DFT results

We ran transition-state theory on optB88-vdW//r²SCAN+rVV10 (no better than guessing on published processes) on the initial uptake of tetrakis(dimethylamido)hafnium after the inhibitor butanethiol (100 Pa; a layer with a one-molecule gap in each cell wherever it stays) on bare TiSi2(001) (C54 phase) vs OH-terminated amorphous HfO2 (6.7 groups/nm²) (10 Pa precursor partial pressure) (remark: r2SCAN+rVV10 missed its lab check on sticking probabilities; first steps on ideal surfaces, not a film's selectivity; one patch of a glass that a learned potential made; the slab has a lower form; this approach missed its lab check on selectivity; uptake on HfO2 is rough; uptake on TiSi2(001) is rough) and found that its decimal log of the ratio of uptake rates on TiSi2(001) and on HfO2 at 150 °C is -26.0, its decimal log of the ratio of uptake rates on TiSi2(001) and on HfO2 at 250 °C is -23.1 and its decimal log of the ratio of uptake rates on TiSi2(001) and on HfO2 at 350 °C is -20.7.